Computed values

a-InGaZnO4 (low density, 5.53 g/cc), In atom (bonded to 6 O at 2.09 to 2.41 Å), melt-quench model no. 2, without defects / r2SCAN meta-GGA (remark: such values missed their lab check, which had only other elements; a learned potential made the glass) / ¹¹⁵In quadrupolar coupling constant C_Q: 52 MHz / electric-field-gradient (EFG) asymmetry η: 0.69
amorphous In-Ga-Zn oxide (In:Ga:Zn = 10:1:1), In atom (neighbours O at 2.06, 2.12, 2.13, 2.17 and 2.51 Å; nearest metal In at 3.12 Å; 2.24 Å from the defect) at an O vacancy (charge +2; the missing O was bonded to 4 In; nearest metals In at 2.2 Å, In at 2.5 Å, In at 2.6 Å, In at 2.6 Å and In at 3.7 Å) / r2SCAN meta-GGA (remark: such values missed their lab check, which had only other elements; a learned potential made the glass) / ¹¹⁵In quadrupolar coupling constant C_Q: 199 MHz / electric-field-gradient (EFG) asymmetry η: 0.49
In2O3 (amorphous), In atom (bonded to 6 O at 2.04 to 2.39 Å), melt-quench model no. 1, without defects / LAK on r2SCAN geometries (remark: such values missed their lab check, which had only other elements; a learned potential made the glass; the sign means little, as η is near 1) / ¹¹⁵In quadrupolar coupling constant C_Q: 268 MHz
amorphous In-Ga-Zn oxide (In:Ga:Zn = 2:1:1), In atom (bonded to 6 O; 3.14 Å from the defect) at interstitial H (charge -1; as H on metal; nearest metals Ga at 1.9 Å, In at 2.0 Å, Zn at 2.5 Å, In at 3.0 Å and In at 3.1 Å) / HSE06 on r2SCAN geometries (remark: such values missed their lab check, which had only other elements; a learned potential made the glass; usually not the lowest form at this charge) / ¹¹⁵In quadrupolar coupling constant C_Q: -108 MHz